DFT results

When a single Mn adatom at an A step (with a square microfacet) of Ir(111) is calculated with RPBE (remark: the same calculation in r2SCAN+rVV10 missed its lab check on barriers), the hopping barrier on the upper terrace is 0.167 eV, the hopping barrier along the step's foot is 0.567 eV, the barrier for descending the step by a hop, from its upper edge is 0.249 eV and the Ehrlich-Schwoebel barrier by a hop (descent saddle less terrace saddle) is 0.129 eV. We ran RPBE on a lone Au adatom at a square-microfaceted A step on Hf(0001) (remark: the same calculation in r2SCAN+rVV10 missed its lab check on barriers; the slab's magnetism may be an artefact) and found that its hopping barrier on the upper terrace is 0.240 eV, its hopping barrier along the step's foot is 0.386 eV, its barrier for descending the step by a hop, from its upper edge is 0.358 eV, its Ehrlich-Schwoebel barrier by a hop (descent saddle less terrace saddle) is 0.298 eV, its barrier for descending the step by exchange, from its upper edge is 1.019 eV and its Ehrlich-Schwoebel barrier by exchange (descent saddle less terrace saddle) is 0.959 eV. When a single Zn adatom at a B step (with a triangular microfacet) of Ru(0001) is calculated with GGA-PBEsol (remark: the same calculation in r2SCAN+rVV10 missed its lab check on barriers), the hopping barrier on the upper terrace is 0.105 eV, the hopping barrier along the step's foot is 0.390 eV, the barrier for descending the step by a hop, from its upper edge is 0.465 eV and the Ehrlich-Schwoebel barrier by a hop (descent saddle less terrace saddle) is 0.455 eV. When Mn/Ag(111) (single adatom, B step, triangular microfacet) is calculated with r²SCAN+rVV10 (remark: this method missed its lab check on barriers), the hopping barrier on the upper terrace is 0.043 eV, the hopping barrier along the step's foot is 0.234 eV, the barrier for descending the step by a hop, from its upper edge is 0.409 eV, the Ehrlich-Schwoebel barrier by a hop (descent saddle less terrace saddle) is 0.387 eV, the barrier for descending the step by exchange, from its upper edge is 0.084 eV and the Ehrlich-Schwoebel barrier by exchange (descent saddle less terrace saddle) is 0.062 eV. We ran r²SCAN+rVV10 on a lone Sb adatom at a square-microfaceted A step on Re(0001) (remark: this method missed its lab check on barriers) and found that its hopping barrier on the upper terrace is 0.079 eV, its hopping barrier along the step's foot is 0.902 eV, its barrier for descending the step by a hop, from its upper edge is 0.363 eV, its Ehrlich-Schwoebel barrier by a hop (descent saddle less terrace saddle) is 0.293 eV, its barrier for descending the step by exchange, from its upper edge is 0.686 eV and its Ehrlich-Schwoebel barrier by exchange (descent saddle less terrace saddle) is 0.616 eV. When Sn/Rh(111) (single adatom, B step, triangular microfacet) is calculated with GGA-PBEsol (remark: the same calculation in r2SCAN+rVV10 missed its lab check on barriers), the hopping barrier on the upper terrace is 0.131 eV, the hopping barrier along the step's foot is 0.468 eV, the barrier for descending the step by a hop, from its upper edge is 0.560 eV, the Ehrlich-Schwoebel barrier by a hop (descent saddle less terrace saddle) is 0.524 eV, the barrier for descending the step by exchange, from its upper edge is 0.605 eV and the Ehrlich-Schwoebel barrier by exchange (descent saddle less terrace saddle) is 0.569 eV. When Zr/Pt(111) (single adatom, B step, triangular microfacet) is calculated with r²SCAN+rVV10 (remark: this method missed its lab check on barriers; the adatom is metastable, as it's lower once it enters or rearranges the surface; the slab's magnetism may be an artefact), the hopping barrier on the upper terrace is 0.169 eV, the hopping barrier along the step's foot is 0.628 eV, the barrier for descending the step by a hop, from its upper edge is 0.611 eV, the Ehrlich-Schwoebel barrier by a hop (descent saddle less terrace saddle) is 0.925 eV, the barrier for descending the step by exchange, from its upper edge is 0.039 eV and the Ehrlich-Schwoebel barrier by exchange (descent saddle less terrace saddle) is 0.353 eV. We ran RPBE on a single Rh adatom at a close-packed step on the Au(100) surface (remark: the same calculation in r2SCAN+rVV10 missed its lab check on barriers; the adatom is metastable, as it's lower once it enters or rearranges the surface; functionals disagree on its spin) and found that its hopping barrier on the upper terrace is 1.062 eV, its hopping barrier along the step's foot is 0.570 eV, its barrier for descending the step by a hop, from its upper edge is 1.183 eV, its Ehrlich-Schwoebel barrier by a hop (descent saddle less terrace saddle) is 0.066 eV, its barrier for descending the step by exchange, from its upper edge is 0.287 eV and its Ehrlich-Schwoebel barrier by exchange (descent saddle less terrace saddle) is -0.830 eV.